{"formula": "gamma-CuTi", "sg": "P4/nmm", "xc": "WC", "D(E) averaged from about 0.2 eV below to about 0.2 eV above EF [states/eV per atom]": 0.622, "average Fermi velocity [10⁵ m/s]": 3.815}
{"formula": "TiNbSr2O6", "sg": "I4/m", "xc": "MACE-MPA-0 (machine-learned potential)", "lowest zone-centre optic mode frequency (negative when imaginary) [cm^-1]": -28.30}
{"formula": "MoTe4Br", "case": "sheet, uniaxially strained in-plane by +2%, normal to a shortest lattice vector, remaining dimensions unchanged", "xc": "PBE", "ionization potential [eV]": 4.94}
{"formula": "ordered SrZr0.25Ti0.75O3", "sg": "Pmmm", "case": "+1% biaxial strain parallel to (010)", "xc": "r2SCAN0", "calculated E_gap [eV]": 4.50}
{"formula": "ordered Ba0.5Sr0.5TiO3", "sg": "P4/mmm", "case": "+1% [001] uniaxial strain, lateral dimensions fixed", "xc": "PBEsol", "calculated E_gap [eV]": 1.70, "experimental value": "Ba0.5Sr0.5TiO3 (alloy, Pm-3m): optical gap 3.05 eV (film, spin-coated at 5500 rpm on Si, annealed at 850 C, Tauc plot from reflectance)"}
{"formula": "ordered In0.25Ga0.25Al0.5P", "sg": "P3m1", "case": "ordering with P3m1 symmetry, 10% of pairs unlike", "xc": "PBEsol", "ΔE relative to the P3m1 ordered structure (40% unlike pairs) [meV per atom]": -0.620}
{"formula": "SnSiS2Se2", "case": "sheet, +3% biaxial strain in its plane", "xc": "LDA", "remark": "doubtful", "EA [eV]": 6.20}
{"formula": "SnAgSc2", "sg": "F-43m", "case": "using the Li2AgSn cell parameters", "xc": "PBE", "lowest zone-centre optic mode frequency (negative when imaginary) [cm^-1]": 107.8}
{"formula": "ScBiO3", "sg": "R3m", "case": "5 GPa", "xc": "r2SCAN", "remark": "without LO-TO splitting", "maximum zone-center phonon frequency (no LO-TO splitting) [cm^-1]": 650}
{"formula": "CdCl2-type NiCl2", "sg": "R-3m", "case": "-3% biaxial strain parallel to (0001)", "xc": "vdW-DF-C09", "remark": "without LO-TO splitting", "maximum zone-center phonon frequency (no LO-TO splitting) [cm^-1]": 275}
{"formula": "ordered ReW0.5Mo0.5Te4", "sg": "Pm", "case": "6 GPa", "xc": "r2SCAN+rVV10", "volume [Å³ per atom]": 23.2}
{"formula": "Fe17Y2C2", "sg": "C2/m", "xc": "PBE", "enthalpy of formation [eV atom⁻¹]": -0.07}